- Pr3OsO7 (Cmcm): DFT (r2SCAN) elastic constant (C11) 278 GPa, elastic constant (C12) 109 GPa, elastic constant (C13) 121 GPa, elastic constant (C22) 177 GPa, elastic constant (C23) 48.0 GPa, elastic constant (C33) 276 GPa
- orthorhombic Sb₂Se₃: r²SCAN+rVV10 elastic constant (C11) 27.2 GPa, elastic constant (C12) 16.9 GPa, elastic constant (C13) 8.6 GPa, elastic constant (C22) 81.5 GPa, elastic constant (C23) 17.5 GPa, elastic constant (C33) 18.8 GPa
- C₂H₂₀CuLi₂N₆O₂₂P₆ (P1̄, No. 2): r²SCAN+rVV10 elastic constant (C44) 19.0 GPa, elastic constant (C55) 9.0 GPa, elastic constant (C66) 14.8 GPa, elastic constant (C14) 8.7 GPa, elastic constant (C15) 0.4 GPa, elastic constant (C16) 3.6 GPa
- Rb₂CeMnO₄ (P2/m, No. 10): r²SCAN+U elastic constant (C44) 32.3 GPa, elastic constant (C55) 30.2 GPa, elastic constant (C66) 29.9 GPa, elastic constant (C15) -5.8 GPa, elastic constant (C25) -2.8 GPa, elastic constant (C35) -3.2 GPa
- Ni₂ScAsO₆ (R3, No. 146): r²SCAN+U elastic constant (C15) -11.8 GPa
- K2Fe(SO4)2·6H2O (P21/c): r²SCAN+U elastic constant (C44) 10.0 GPa, elastic constant (C55) 15.4 GPa, elastic constant (C66) 9.6 GPa, elastic constant (C15) -4.9 GPa, elastic constant (C25) 0.1 GPa, elastic constant (C35) -1.1 GPa
- Pd₅Si (Cm, No. 8): DFT (r2SCAN) elastic constant (C44) 66.9 GPa, elastic constant (C55) 34.1 GPa, elastic constant (C66) 30.0 GPa, elastic constant (C15) 33.5 GPa, elastic constant (C25) 14.0 GPa, elastic constant (C35) -12.5 GPa
- Nd₂Re₃B₆ (C2/c, No. 15): DFT (r2SCAN) elastic constant (C11) 440 GPa, elastic constant (C12) 147 GPa, elastic constant (C13) 122 GPa, elastic constant (C22) 392 GPa, elastic constant (C23) 139 GPa, elastic constant (C33) 387 GPa
- ScIrF₆ (R3̄, No. 148): DFT (r2SCAN) elastic constant (C15) 5.6 GPa
- La2WO6 (P2/c): DFT (r2SCAN) elastic constant (C46) -1.2 GPa
- Zr₂TiPd₄P₄ (Pm, No. 6): DFT (r2SCAN) elastic constant (C11) 207 GPa, elastic constant (C12) 115 GPa, elastic constant (C13) 103 GPa, elastic constant (C22) 224 GPa, elastic constant (C23) 116 GPa, elastic constant (C33) 283 GPa
- ordered CaTe₀.₅Se₀.₅ (R3̄m, No. 166): r²SCAN+rVV10 elastic constant (C11) 86.6 GPa, elastic constant (C12) 23.8 GPa, elastic constant (C13) 30.6 GPa, elastic constant (C33) 80.1 GPa, elastic constant (C44) 38.9 GPa, elastic constant (C14) 9.3 GPa
- Na₂CaP₂O₇ (P1̄, No. 2): DFT (r2SCAN) elastic constant (C24) 12.0 GPa, elastic constant (C25) -0.1 GPa, elastic constant (C26) 8.5 GPa, elastic constant (C34) -5.2 GPa, elastic constant (C35) -2.7 GPa, elastic constant (C36) 2.1 GPa
- LaAgZnAs2 (P3m1): DFT (r2SCAN) elastic constant (C11) 129 GPa, elastic constant (C12) 45.5 GPa, elastic constant (C13) 46.6 GPa, elastic constant (C33) 128 GPa, elastic constant (C44) 4.2 GPa, elastic constant (C14) -2.0 GPa
- BaLaS₂F (P4/nmm, No. 129): r²SCAN+rVV10 elastic constant (C11) 103 GPa, elastic constant (C12) 38.9 GPa, elastic constant (C13) 38.8 GPa, elastic constant (C33) 75.3 GPa, elastic constant (C44) 7.2 GPa, elastic constant (C66) 37.8 GPa
- Gd₈Sn₃O₈ (C2/m, No. 12): DFT (r2SCAN) elastic constant (C11) 151 GPa, elastic constant (C12) 66.4 GPa, elastic constant (C13) 56.5 GPa, elastic constant (C22) 161 GPa, elastic constant (C23) 60.5 GPa, elastic constant (C33) 141 GPa
- CuZn(SO₄)₂ (C2/m, No. 12): DFT (r2SCAN) elastic constant (C44) -36.8 GPa, elastic constant (C55) 49.9 GPa, elastic constant (C66) 11.5 GPa, elastic constant (C15) 9.1 GPa, elastic constant (C25) -4.9 GPa, elastic constant (C35) 1.7 GPa
- Nb3WMo4 (P4/mmm): DFT (r2SCAN) elastic constant (C11) 432 GPa, elastic constant (C12) 149 GPa, elastic constant (C13) 147 GPa, elastic constant (C33) 425 GPa, elastic constant (C44) 70.4 GPa, elastic constant (C66) 76.9 GPa
- SmCdGa (P6̄2m, No. 189): DFT (r2SCAN) elastic constant (C11) 129 GPa, elastic constant (C12) 37.2 GPa, elastic constant (C13) 47.6 GPa, elastic constant (C33) 122 GPa, elastic constant (C44) 62.1 GPa
- Ba₂Cu(AsO₄)₂ (C2/m, No. 12): DFT (r2SCAN) elastic constant (C44) 10.0 GPa, elastic constant (C55) 22.1 GPa, elastic constant (C66) 15.6 GPa, elastic constant (C15) 2.7 GPa, elastic constant (C25) 4.0 GPa, elastic constant (C35) -3.9 GPa
- Ba₇La (Fm3̄m, No. 225): DFT (r2SCAN) elastic constant (C11) 10.5 GPa, elastic constant (C12) 8.9 GPa, elastic constant (C44) 10.2 GPa
- BiPtF7 (P21/c): DFT (r2SCAN) elastic constant (C11) 82.5 GPa, elastic constant (C12) 28.6 GPa, elastic constant (C13) 46.2 GPa, elastic constant (C22) 54.5 GPa, elastic constant (C23) 41.5 GPa, elastic constant (C33) 89.7 GPa
- Ga5As3S3 (Pmm2): DFT (r2SCAN) elastic constant (C11) 123 GPa, elastic constant (C12) 11.0 GPa, elastic constant (C13) 32.7 GPa, elastic constant (C22) 114 GPa, elastic constant (C23) 31.3 GPa, elastic constant (C33) 77.3 GPa
- Ca3Au4Zn2 (C2/m): DFT (r2SCAN) elastic constant (C11) 81.1 GPa, elastic constant (C12) 68.4 GPa, elastic constant (C13) 44.1 GPa, elastic constant (C22) 114 GPa, elastic constant (C23) 58.2 GPa, elastic constant (C33) 90.4 GPa